DFT results

Within r2SCAN+D4, ordered InTe₀.₂₅Se₀.₅S₀.₂₅ in R3m (remark: doubtful: it includes the strain energy of another functional's geometry) is found to have a formation enthalpy of -0.6 eV/atom.
ZrVPt₂Si₂ in Pmn2₁ (FM) was studied in LDA (remark: doubtful: it includes the strain energy of another functional's geometry), where its formation enthalpy equals -0.9 eV/atom.
Within PBE, pyrite-type HInO₂ (starting from the Pa-3 structure) (remark: doubtful: it includes the strain energy of another functional's geometry) is found to have a formation enthalpy of -1.3 eV/atom.
Within LDA, Ge₂BiScS₅ in P3m1 (remark: doubtful: it includes the strain energy of another functional's geometry) is found to have a formation enthalpy of -0.8 eV/atom.
CsNiP₃O₉ in P6̄c2 was studied in PBE+U, where its formation enthalpy equals -2.5 eV/atom.
CrCoBr₄ in Cmmm was studied in SevenNet-l3i5 (machine-learned potential), where its formation enthalpy equals -0.6 eV/atom.
Within SevenNet-l3i5+D3(BJ) (machine-learned potential), Hf2S3Se in P3m1 is found to have a formation enthalpy of -1.6 eV/atom.
Ta4WMo3N8 in C2/m was studied in r2SCAN+rVV10 (remark: doubtful: it includes the strain energy of another functional's geometry), where its formation enthalpy equals -0.9 eV/atom.
ReSSe in P6̄m2 was studied in r2SCAN+rVV10, where its formation enthalpy equals -0.3 eV/atom.
BaAl₂HfO₆ in R32 was studied in PBEsol (remark: doubtful: it includes the strain energy of another functional's geometry), where its formation enthalpy equals -3.0 eV/atom.
Within SevenNet-l3i5 (machine-learned potential), YRu₂P₂ in I4/mmm is found to have a formation enthalpy of -1.1 eV/atom.
Tl2CdTiTe4 in I-42m was studied in PET-MAD-S 1.6 (machine-learned potential), where its formation enthalpy equals -0.6 eV/atom.
Within PBE, LiCuFBr in R3m is found to have a formation enthalpy of -1.4 eV/atom.
Within PBEsol, MgCo₃O₄ in Pm is found to have a formation enthalpy of -1.1 eV/atom.
Within LDA, ordered Sn₂.₅Ge₀.₅C₂ in Imm2 is found to have a formation enthalpy of 0.8 eV/atom.
Within PBEsol, TiIr₃O₈ in C2/m is found to have a formation enthalpy of -1.4 eV/atom.
MoZr₂Se₆ in C2/m was studied in r2SCAN (remark: not the ground state; doubtful: it includes the strain energy of another functional's geometry), where its formation enthalpy equals -1.2 eV/atom.
TiSiO₄ in R3̄m was studied in SevenNet-l3i5+D3(BJ) (machine-learned potential), where its formation enthalpy equals -2.8 eV/atom.
BeCdSi2P4 in I-4 was studied in r2SCAN, where its formation enthalpy equals -0.3 eV/atom.
Within r2SCAN, PtCoGeSi in P2₁/m is found to have a formation enthalpy of -0.5 eV/atom.
NaBiO2 in C2/m was studied in PBE, where its formation enthalpy equals -1.2 eV/atom.
Within SevenNet-0 (machine-learned potential), ErTaO₂S₂ in R3̄m is found to have a formation enthalpy of -1.9 eV/atom.
SnO in Cmce was studied in SevenNet-0 (machine-learned potential) (remark: doubtful: it includes the strain energy of another functional's geometry), where its formation enthalpy equals -1.2 eV/atom. Experiment gives SnO (tetragonal, P4/nmm) a formation enthalpy of -286 kJ/mol, or -1.48 eV/atom.
Within PET-OMat-S (machine-learned potential), Ni2GeSi in Pmm2 is found to have a formation enthalpy of -0.3 eV/atom.